Calculated properties

Compound  Symmetry  Method  Remark  Result
CrNi₅  Cmmm, #65  HSE06 hybrid DFT  -  magnetization M 1.3 μB/atom
AlN₃Sc₂  C2/m, #12  DFT (PBEsol)  doubtful: the gap is so narrow that the bands may be inverted  average electron effective mass 0.28 m0
HfTiSe4  Pmn21  r2SCAN meta-GGA  -  enthalpy of formation -1.2 eV atom⁻¹
Cs₂HgTe₂  I4/mmm, #139  MACE-MPA-0 (machine-learned potential)  doubtful: it relaxed to a cell whose proportions differ from the given one's by over 8%  V/N 61 Å³/atom